Calculated properties

When Si on C's site near the interface of nitrided SiO2 on the polar faces of 4H-SiC (3.8 Å into the 4H-SiC from interface 1, the Si face, (0001), of 4H-SiC against nitrided SiO2, at a site bonded to 4 Si) is calculated with TASK (remark: one site in one model; one charge is only metastable; the same calculation in HSE06 missed its lab check), the E(+2/+1) − E$_V$ in terms of the 4H-SiC valence band edge is -0.47 eV.